First-principles data

Task: estimate the rVV10 result for a (010)-oriented Cs₂BaCd₂O₄ surface (C2/m) (7.9 Å film).
Answer: electron affinity 2.21 eV

Q: What does HISS give for a (010)-oriented FeSeS surface (P2₁/c) (11.0 Å film)?
A: The electron affinity is 3.76 eV.

Q: What does r²SCAN give for a (110)-oriented Cs₃Au₂Br surface (P4/mmm) (8.9 Å film)?
A: The electron affinity is 1.79 eV.

Task: estimate the r2SCAN+D3(BJ)-ATM result for a (100)-oriented Ca₂ZrO₄ surface (Pbam) (8.5 Å film).
Answer: electron affinity 3.01 eV

Q: What does DFT-LDA give for a (11-20)-oriented Rb₂YScS₄ surface (P-3m1) (9.8 Å film)?
A: The electron affinity is 2.67 eV.

Q: What does HSE give for the (101) surface of Li6S2Se (I4/mmm) (4.0 Å film)?
A: The electron affinity is 1.52 eV.

Q: What does rVV10 give for a sheet of WSSe (Pm) (1 layer)?
A: The electron affinity is 3.90 eV.

Q: What does HSE12 give for a sheet of Hf₂SnSe₆ (P-31m) (1 layer)?
A: The electron affinity is 5.43 eV.

Task: estimate the r2SCAN+D3(BJ) result for a sheet of Hf₂Zr₃Se₁₀ (C2/m) (2 layers).
Answer: electron affinity 5.13 eV

Q: What does r²SCAN give for the (010) surface of NiV2O6 (Amm2) (8.0 Å film)?
A: The electron affinity is 6.81 eV.

Task: estimate the GGA-PBEsol result for a (11-20)-oriented RbNiInCl₆ surface (P312) (12.7 Å film).
Answer: electron affinity 5.46 eV

Q: What does SG4 give for a (100)-oriented AgCd₂AlO₄ surface (I-42m) (12.6 Å film)?
A: The electron affinity is 6.17 eV.